DFT results

formula, space group, theory, result
W2NiB2, Immm, "r2SCAN, from the Fermi surface", ⟨ħω_p⟩ 3.41 eV
Th3Si2, P4/mbm, "r2SCAN, quasi-harmonic to first order", "r²SCAN orientation-averaged coefficient of linear thermal expansion at room temperature 8.0 ppm/°C; mean linear CTE (300–1000 K, r2SCAN) 8.6 ppm/°C; Grüneisen γ (300 K, r²SCAN) 1.41"
NiAs-type nickel antimonide, -, "r2SCAN, from the optical spectrum", conduction-electron plasma energy 6.43 eV
Cs2NaGaP2, "Ibam, #72", vdW-DF3-opt2, cell volume per atom 28.6 Å3/atom
SrHgTeS, "Cmc21, #36", vdW-DF-cx, E_form -1.07 eV atom⁻¹
LiNO3, R-3c, r2SCAN+rVV10, net magnetic moment μ 0.00 Bohr magnetons per atom
SrAgSn, P63/mmc, r2SCAN+rVV10, cell volume per atom 28.1 Å3/atom
SrGeS2, P21, r2SCAN, net magnetic moment μ 0.00 Bohr magnetons per atom